## perovskite cell of 8 CaTiO3 units with co-substitution of 1 Ti by Mg and 2 Ca by La, stress-free P1 cell, most stable ordering found, pseudocubic frame with a ≤ b ≤ c, single-domain state at 0 K, strain held fixed
GGA-PBEsol results
remark: the same calculation in r2SCAN+rVV10 missed its lab check; the perovskite cell's tilts and polarity may come from its cation order; functionals disagree on how polar it is; the cell is polar, so this may be a frozen ferroelectric's response; r2SCAN+rVV10 overestimates undoped CaTiO3's permittivity
permittivity between fields of ±1 MV/cm (along a): 134
polarization induced by 1 MV/cm (along a, in the stiffer sense): 11.15 μC/cm²
energy density stored at 1 MV/cm (along a, in the stiffer sense): 4.78 J/cm³
polarization induced by 1 MV/cm (along a, in the softer sense): 12.46 μC/cm²
energy density stored at 1 MV/cm (along a, in the softer sense): 5.09 J/cm³

## perovskite BaTiO3 with 4 Ca for Ba in 8 formula units, one quasi-random cell, stress-free, space group Pmm2, pseudocubic axes a ≤ b ≤ c, single domain at 0 K and fixed strain
GGA-PBEsol results
remark: the same calculation in r2SCAN+rVV10 missed its lab check; the perovskite cell's tilts and polarity may come from its cation order; the cell is polar, so this may be a frozen ferroelectric's response
permittivity between fields of ±1 MV/cm (along b): 130
polarization induced by 1 MV/cm (along b): 11.39 μC/cm²
energy density stored at 1 MV/cm (along b): 5.14 J/cm³

## Zn-doped, O-deficient anatase TiO2 (1 Zn_Ti + 1 V_O in 8 f.u.), lowest-energy ordering found, stress-free Cm structure, ideal anatase setting with a ≤ b, clamped single-domain response at 0 K
DFT-LDA results
remark: the same calculation in r2SCAN+rVV10 missed its lab check; the cell is polar, so this may be a frozen ferroelectric's response
permittivity between fields of ±1 MV/cm (along b): 56.2
polarization induced by 1 MV/cm (along b, in the stiffer sense): 4.54 μC/cm²
energy density stored at 1 MV/cm (along b, in the stiffer sense): 2.10 J/cm³
polarization induced by 1 MV/cm (along b, in the softer sense): 5.24 μC/cm²
energy density stored at 1 MV/cm (along b, in the softer sense): 2.48 J/cm³

## Ga-doped rutile TiO2 with 2 Ga replacing Ti and 1 O vacancy per 8 formula units, SnO2-clamped (110) epitaxial film, most stable arrangement identified, space group P1, ideal rutile axis convention with a ≤ b, fixed-strain monodomain values at 0 K
GGA-PBEsol results
remark: the same calculation in r2SCAN+rVV10 missed its lab check; for one orientation of the dopants; the cell is polar, so this may be a frozen ferroelectric's response; undoped rutile TiO2 comes out much too soft
permittivity between fields of ±1 MV/cm (normal to the film): 34.7
polarization induced by 1 MV/cm (normal to the film, in the stiffer sense): 2.98 μC/cm²
energy density stored at 1 MV/cm (normal to the film, in the stiffer sense): 1.48 J/cm³

## rock-salt MgO with 4 Be for Mg in 16 formula units, one quasi-random cell, (001) film at -2% biaxial strain, space group P1, pseudocubic axes a ≤ b, single domain at 0 K and fixed strain
GGA-PBEsol results
remark: not checked against measurements; r2SCAN+rVV10 misses the rise in permittivity seen in real (Be,Mg)O films
permittivity between fields of ±1 MV/cm (normal to the film): 12.7
polarization induced by 1 MV/cm (normal to the film): 1.04 μC/cm²
energy density stored at 1 MV/cm (normal to the film): 0.52 J/cm³

## anatase TiO2:Sb,N (1 Sb replacing Ti, 1 N replacing O, 8-formula-unit cell), lowest-energy ordering found, stress-free Cm structure, ideal anatase setting with a ≤ b, clamped single-domain response at 0 K
GGA-PBEsol results
remark: the same calculation in r2SCAN+rVV10 missed its lab check
permittivity between fields of ±1 MV/cm (along a): 53.4
polarization induced by 1 MV/cm (along a): 4.64 μC/cm²
energy density stored at 1 MV/cm (along a): 2.29 J/cm³

## perovskite polymorph of LaScO3, (111) film biaxially strained by -2%, P21/c structure, pseudo-cubic cell with a ≤ b ≤ c, single domain, clamped at constant strain, 0 K
DFT-LDA results
remark: not checked against measurements
permittivity between fields of ±1 MV/cm (normal to the film): 28.0
polarization induced by 1 MV/cm (normal to the film): 2.39 μC/cm²
energy density stored at 1 MV/cm (normal to the film): 1.19 J/cm³

## rutile TiO2 with 1 Gd for Ti and 1 Ta for Ti in 8 formula units, lowest arrangement found, stress-free, space group Cm, the ideal rutile cell's axes a ≤ b, single domain at 0 K and fixed strain
GGA-PBEsol results
remark: the same calculation in r2SCAN+rVV10 missed its lab check; the cell is polar, so this may be a frozen ferroelectric's response; its symmetry isn't settled; undoped rutile TiO2 comes out much too soft
permittivity between fields of ±1 MV/cm (along b): 102
polarization induced by 1 MV/cm (along b, in the stiffer sense): 7.45 μC/cm²
energy density stored at 1 MV/cm (along b, in the stiffer sense): 3.34 J/cm³
polarization induced by 1 MV/cm (along b, in the softer sense): 10.48 μC/cm²
energy density stored at 1 MV/cm (along b, in the softer sense): 5.24 J/cm³

## anatase cell of 8 TiO2 units with 1 Ba and 2 Ta occupying Ti positions, most stable configuration found, cell and ions fully relaxed, P2 symmetry, ideal anatase axes (a ≤ b), single-domain response at fixed strain, T = 0 K
GGA-PBEsol results
remark: the same calculation in r2SCAN+rVV10 missed its lab check
permittivity between fields of ±1 MV/cm (along b): 39.3
polarization induced by 1 MV/cm (along b, in the stiffer sense): 2.99 μC/cm²
energy density stored at 1 MV/cm (along b, in the stiffer sense): 1.45 J/cm³
polarization induced by 1 MV/cm (along b, in the softer sense): 3.80 μC/cm²
energy density stored at 1 MV/cm (along b, in the softer sense): 1.98 J/cm³

## BaTiO3 perovskite with 1 Ca on Ti sites and 1 oxygen vacancy per 8 f.u., stress-free P1 cell, most stable ordering found, pseudocubic frame with a ≤ b ≤ c, single-domain state at 0 K, strain held fixed
r²SCAN+rVV10 with PBEsol's Born charges and ε∞ results
remark: this method missed its lab check; a lower form of the perovskite cell exists; functionals give different space groups; seems to include a switch that may be irreversible; the cell is polar, so this may be a frozen ferroelectric's response
permittivity between fields of ±1 MV/cm (along a): 136
polarization induced by 1 MV/cm (along a, in the stiffer sense): 10.32 μC/cm²
energy density stored at 1 MV/cm (along a, in the stiffer sense): 3.25 J/cm³
polarization induced by 1 MV/cm (along a, in the softer sense): 13.51 μC/cm²
energy density stored at 1 MV/cm (along a, in the softer sense): 3.43 J/cm³

## Sr3Ti2O7 in the Ruddlesden-Popper structure, (001) film at +1% biaxial strain, space group Fmm2, the ideal Ruddlesden-Popper cell's axes a ≤ b, single domain at 0 K and fixed strain
GGA-PBEsol results
remark: the same calculation in r2SCAN+rVV10 missed its lab check; functionals disagree on whether it's polar; the cell is polar, so this may be a frozen ferroelectric's response; its symmetry isn't settled
permittivity between fields of ±1 MV/cm (normal to the film): 27.1
polarization induced by 1 MV/cm (normal to the film): 2.31 μC/cm²
energy density stored at 1 MV/cm (normal to the film): 1.16 J/cm³

## TiO2 (rutile), film orientation: (001), strain: 25% of full match to IrO2, space group: P42/mnm, axes: ideal rutile cell with a ≤ b, single domain, temperature: 0 K, fixed strain
DFT-LDA results
remark: the same calculation in r2SCAN+rVV10 missed its lab check; undoped rutile TiO2 comes out much too soft
permittivity between fields of ±1 MV/cm (normal to the film): 243
polarization induced by 1 MV/cm (normal to the film): 21.45 μC/cm²
energy density stored at 1 MV/cm (normal to the film): 9.93 J/cm³

## perovskite cell of 8 BaTiO3 units with 5 of its titanium atoms replaced by hafnium, one quasi-random cell, stress-free, space group Amm2, pseudocubic axes a ≤ b ≤ c, single domain at 0 K and fixed strain
GGA-PBEsol results
remark: not checked against measurements; the cell is polar, so this may be a frozen ferroelectric's response; its symmetry isn't settled
permittivity between fields of ±1 MV/cm (along a): 72.3
polarization induced by 1 MV/cm (along a): 6.32 μC/cm²
energy density stored at 1 MV/cm (along a): 3.05 J/cm³

## anatase cell of 16 TiO2 units with 2 Al and 1 Mo occupying Ti positions, stress-free P-4m2 cell, most stable atomic arrangement found, axes from the ideal anatase lattice (a ≤ b), evaluated for a single domain at 0 K with strain clamped
r²SCAN+rVV10 with PBEsol's Born charges and ε∞ results
remark: this method missed its lab check
permittivity between fields of ±1 MV/cm (along b): 43.7
polarization induced by 1 MV/cm (along b): 3.78 μC/cm²
energy density stored at 1 MV/cm (along b): 1.87 J/cm³

## 16-formula-unit anatase TiO2 cell containing 1 substitutional Al_Ti and 1 interstitial Li_i, most stable configuration found, cell and ions fully relaxed, C2 symmetry, ideal anatase axes (a ≤ b), single-domain response at fixed strain, T = 0 K
r²SCAN+rVV10 with PBEsol's Born charges and ε∞ results
remark: this method missed its lab check
permittivity between fields of ±1 MV/cm (along b): 53.8
polarization induced by 1 MV/cm (along b): 4.67 μC/cm²
energy density stored at 1 MV/cm (along b): 2.33 J/cm³

## rutile TiO2 with 1 Mg for Ti and 1 O vacancy in 8 formula units, lowest arrangement found, (110) film at 0% biaxial strain, space group Cm, the ideal rutile cell's axes a ≤ b, single domain at 0 K and fixed strain
GGA-PBEsol results
remark: the same calculation in r2SCAN+rVV10 missed its lab check; for one orientation of the dopants; the cell is polar, so this may be a frozen ferroelectric's response; undoped rutile TiO2 comes out much too soft
permittivity between fields of ±1 MV/cm (normal to the film): 81.9
polarization induced by 1 MV/cm (normal to the film, in the stiffer sense): 5.73 μC/cm²
energy density stored at 1 MV/cm (normal to the film, in the stiffer sense): 2.73 J/cm³

## perovskite polymorph of SrTiO3, (110) film coherently strained to SrMoO3, space group P1, pseudocubic axes a ≤ b, single domain, 0 K, constant strain
GGA-PBEsol results
remark: the same calculation in r2SCAN+rVV10 missed its lab check; seems to include a switch that may be irreversible; the cell is polar, so this may be a frozen ferroelectric's response; omits the quantum motion that keeps real SrTiO3 non-polar
permittivity between fields of ±1 MV/cm (normal to the film): 288
polarization induced by 1 MV/cm (normal to the film, in the stiffer sense): 25.01 μC/cm²
energy density stored at 1 MV/cm (normal to the film, in the stiffer sense): 4.69 J/cm³

## SrO/BaO superlattice (rock salt, (001) orientation), 1 and 1 cation planes in turn, stress-free, space group P4/mmm, pseudocubic axes a ≤ b, single domain at 0 K and fixed strain
r²SCAN+rVV10 with PBEsol's Born charges and ε∞ results
remark: not checked against measurements; functionals disagree on whether it's polar; its symmetry isn't settled
permittivity between fields of ±1 MV/cm (normal to the layers): 90.1
polarization induced by 1 MV/cm (normal to the layers): 7.89 μC/cm²
energy density stored at 1 MV/cm (normal to the layers): 2.08 J/cm³

## anatase TiO2 with 2 Ga for Ti and 1 O vacancy in 8 formula units, lowest arrangement found, stress-free, space group C2/m, the ideal anatase cell's axes a ≤ b, single domain at 0 K and fixed strain
r²SCAN+rVV10 with PBEsol's Born charges and ε∞ results
remark: this method missed its lab check; the anatase cell is probably only metastable
permittivity between fields of ±1 MV/cm (along b): 24.3
polarization induced by 1 MV/cm (along b): 2.06 μC/cm²
energy density stored at 1 MV/cm (along b): 1.03 J/cm³

## anatase cell of 8 TiO2 units with 2 Sc and 1 Mo occupying Ti positions, lowest-energy ordering found, stress-free Cm structure, ideal anatase setting with a ≤ b, clamped single-domain response at 0 K
DFT-LDA results
remark: the same calculation in r2SCAN+rVV10 missed its lab check
permittivity between fields of ±1 MV/cm (along a): 60.9
polarization induced by 1 MV/cm (along a): 5.30 μC/cm²
energy density stored at 1 MV/cm (along a): 2.50 J/cm³

## perovskite SrTiO3 with 1 Zr for Ti in 4 formula units, (001) film at 0% biaxial strain, space group P1, pseudocubic axes a ≤ b, single domain at 0 K and fixed strain
r²SCAN+rVV10 with PBEsol's Born charges and ε∞ results
remark: this method missed its lab check; for one orientation of the dopants; the cell is polar, so this may be a frozen ferroelectric's response; omits the quantum motion that keeps real SrTiO3 non-polar
permittivity between fields of ±1 MV/cm (normal to the film): 51.4
polarization induced by 1 MV/cm (normal to the film, in the stiffer sense): 4.02 μC/cm²
energy density stored at 1 MV/cm (normal to the film, in the stiffer sense): 1.97 J/cm³

## coherent, periodic (111) multilayer of perovskite-phase SrTiO3 and BaTiO3, (m, n) = (1, 1) cation planes, relaxed to stress σ = 0, SG R3m, pc axes a ≤ b ≤ c, single domain, T = 0 K, const. strain
r²SCAN+rVV10 with PBEsol's Born charges and ε∞ results
remark: this method missed its lab check; the cell is polar, so this may be a frozen ferroelectric's response; omits the quantum motion that keeps real SrTiO3 non-polar
permittivity between fields of ±1 MV/cm (normal to the layers): 65.5
polarization induced by 1 MV/cm (normal to the layers, in the stiffer sense): 4.59 μC/cm²
energy density stored at 1 MV/cm (normal to the layers, in the stiffer sense): 2.19 J/cm³
polarization induced by 1 MV/cm (normal to the layers, in the softer sense): 6.84 μC/cm²
energy density stored at 1 MV/cm (normal to the layers, in the softer sense): 3.76 J/cm³

## perovskite polymorph of SrTiO3, (111) film clamped to the lattice of SrRuO3, space group C2/c, pseudocubic axes a ≤ b ≤ c, single domain at 0 K and fixed strain
DFT-LDA results
remark: the same calculation in r2SCAN+rVV10 missed its lab check; functionals disagree on whether it's polar; its symmetry isn't settled; omits the quantum motion that keeps real SrTiO3 non-polar
permittivity between fields of ±1 MV/cm (normal to the film): 281
polarization induced by 1 MV/cm (normal to the film): 24.81 μC/cm²
energy density stored at 1 MV/cm (normal to the film): 6.56 J/cm³

## TiO2 (anatase) with mixed substitutional and interstitial Mg doping (1 in place of Ti and 1 interstitial per 8 f.u.), most stable configuration found, cell and ions fully relaxed, P1 symmetry, ideal anatase axes (a ≤ b), single-domain response at fixed strain, T = 0 K
GGA-PBEsol results
remark: the same calculation in r2SCAN+rVV10 missed its lab check; the cell is polar, so this may be a frozen ferroelectric's response
permittivity between fields of ±1 MV/cm (along a): 47.0
polarization induced by 1 MV/cm (along a, in the stiffer sense): 4.02 μC/cm²
energy density stored at 1 MV/cm (along a, in the stiffer sense): 2.00 J/cm³
polarization induced by 1 MV/cm (along a, in the softer sense): 4.13 μC/cm²
energy density stored at 1 MV/cm (along a, in the softer sense): 2.06 J/cm³

## TiO2 in the rutile structure with Al on 2 of the Ti sites and Li on 2 of the interstitial sites in 8 formula units, lowest-energy ordering found, stress-free lattice, symmetry C2, ideal rutile axes chosen so that a ≤ b, single domain, mechanically clamped response at 0 K
GGA-PBEsol results
remark: the same calculation in r2SCAN+rVV10 missed its lab check; undoped rutile TiO2 comes out much too soft
permittivity between fields of ±1 MV/cm (along c): 55.0
polarization induced by 1 MV/cm (along c, in the stiffer sense): 4.74 μC/cm²
energy density stored at 1 MV/cm (along c, in the stiffer sense): 2.35 J/cm³
polarization induced by 1 MV/cm (along c, in the softer sense): 4.83 μC/cm²
energy density stored at 1 MV/cm (along c, in the softer sense): 2.40 J/cm³

## perovskite cell of 4 SrTiO3 units with 1 of its titanium atoms replaced by hafnium, (001) film biaxially strained by -2%, space group P4, axes apc ≤ bpc, single-domain state at 0 K, mechanically clamped
DFT-LDA results
remark: the same calculation in r2SCAN+rVV10 missed its lab check; for one orientation of the dopants; the cell is polar, so this may be a frozen ferroelectric's response; omits the quantum motion that keeps real SrTiO3 non-polar
permittivity between fields of ±1 MV/cm (normal to the film): 43.1
polarization induced by 1 MV/cm (normal to the film, in the stiffer sense): 3.46 μC/cm²
energy density stored at 1 MV/cm (normal to the film, in the stiffer sense): 1.70 J/cm³

## rutile TiO2 with 1 In for Ti and 1 Ta for Ti in 8 formula units, lowest arrangement found, stress-free, space group P1, the ideal rutile cell's axes a ≤ b, single domain at 0 K and fixed strain
r²SCAN+rVV10 with PBEsol's Born charges and ε∞ results
remark: this method missed its lab check; functionals give different space groups; the cell is polar, so this may be a frozen ferroelectric's response; undoped rutile TiO2 comes out much too soft
permittivity between fields of ±1 MV/cm (along b): 194
polarization induced by 1 MV/cm (along b, in the stiffer sense): 17.02 μC/cm²
energy density stored at 1 MV/cm (along b, in the stiffer sense): 7.31 J/cm³
polarization induced by 1 MV/cm (along b, in the softer sense): 17.17 μC/cm²
energy density stored at 1 MV/cm (along b, in the softer sense): 5.81 J/cm³

## rutile TiO2 with 1 Sr for Ti and 2 interstitial H in 16 formula units, lowest arrangement found, stress-free, space group P1, the ideal rutile cell's axes a ≤ b, single domain at 0 K and fixed strain
r²SCAN+rVV10 with PBEsol's Born charges and ε∞ results
remark: this method missed its lab check; the rutile cell can't hold a distortion that may lower it; undoped rutile TiO2 comes out much too soft
permittivity between fields of ±1 MV/cm (along c): 144
polarization induced by 1 MV/cm (along c, in the stiffer sense): 12.02 μC/cm²
energy density stored at 1 MV/cm (along c, in the stiffer sense): 5.77 J/cm³
polarization induced by 1 MV/cm (along c, in the softer sense): 13.22 μC/cm²
energy density stored at 1 MV/cm (along c, in the softer sense): 6.56 J/cm³

## rutile-type TiO2 with 4 Sc and 4 Ta substituted on the Ti sublattice per 8-formula-unit cell, lowest arrangement found, stress-free, space group P-421m, the ideal rutile cell's axes a ≤ b, single domain at 0 K and fixed strain
r²SCAN+rVV10 with PBEsol's Born charges and ε∞ results
remark: this method missed its lab check; undoped rutile TiO2 comes out much too soft
permittivity between fields of ±1 MV/cm (along b): 35.6
polarization induced by 1 MV/cm (along b): 3.06 μC/cm²
energy density stored at 1 MV/cm (along b): 1.53 J/cm³

## Bi-doped rutile TiO2 with 2 Bi replacing Ti and 1 O vacancy per 12 formula units, lowest arrangement found, stress-free, space group Pm, the ideal rutile cell's axes a ≤ b, single domain at 0 K and fixed strain
r²SCAN+rVV10 with PBEsol's Born charges and ε∞ results
remark: this method missed its lab check; the rutile cell is partly reconstructed; the rutile cell can't hold a distortion that may lower it; functionals disagree on whether it's polar; the cell is polar, so this may be a frozen ferroelectric's response; its symmetry isn't settled; undoped rutile TiO2 comes out much too soft
permittivity between fields of ±1 MV/cm (along b): 53.8
polarization induced by 1 MV/cm (along b, in the stiffer sense): 4.59 μC/cm²
energy density stored at 1 MV/cm (along b, in the stiffer sense): 2.21 J/cm³
polarization induced by 1 MV/cm (along b, in the softer sense): 4.76 μC/cm²
energy density stored at 1 MV/cm (along b, in the softer sense): 2.29 J/cm³

## perovskite BaTiO3 with 2 La for Ba and 1 Ba vacancy in 8 formula units, lowest arrangement found, stress-free, space group Cm, pseudocubic axes a ≤ b ≤ c, single domain at 0 K and fixed strain
DFT-LDA results
remark: the same calculation in r2SCAN+rVV10 missed its lab check; functionals disagree on how polar it is; seems to include a switch that may be irreversible; the cell is polar, so this may be a frozen ferroelectric's response
permittivity between fields of ±1 MV/cm (along a): 245
polarization induced by 1 MV/cm (along a, in the stiffer sense): 12.68 μC/cm²
energy density stored at 1 MV/cm (along a, in the stiffer sense): 4.65 J/cm³
polarization induced by 1 MV/cm (along a, in the softer sense): 30.60 μC/cm²
energy density stored at 1 MV/cm (along a, in the softer sense): 4.68 J/cm³

## perovskite BaTiO3 with 1 Ga for Ti and 1 F for O in 8 formula units, lowest arrangement found, stress-free, space group Cm, pseudocubic axes a ≤ b ≤ c, single domain at 0 K and fixed strain
r²SCAN+rVV10 with PBEsol's Born charges and ε∞ results
remark: this method missed its lab check; seems to include a switch that may be irreversible; the cell is polar, so this may be a frozen ferroelectric's response
permittivity between fields of ±1 MV/cm (along b): 181
polarization induced by 1 MV/cm (along b, in the stiffer sense): 5.92 μC/cm²
energy density stored at 1 MV/cm (along b, in the stiffer sense): 2.63 J/cm³
polarization induced by 1 MV/cm (along b, in the softer sense): 25.95 μC/cm²
energy density stored at 1 MV/cm (along b, in the softer sense): 3.78 J/cm³